{"compound": "low-density amorphous InGaZnO4 (5.53 g/cm³)", "system": "O atom (bonded to 1 In, 1 Ga and 2 Zn; 3.62 Å from the defect) at interstitial H (charge +1; as a hydroxyl; nearest metals In at 2.5 Å, Zn at 2.6 Å, In at 2.6 Å, Zn at 2.7 Å and Ga at 2.9 Å)", "method": "LAK on r2SCAN geometries", "remark": "such values missed their lab check; a learned potential made the glass; includes a lasting rearrangement of the glass", "quadrupole coupling C_Q of ¹⁷O [MHz]": -2.62}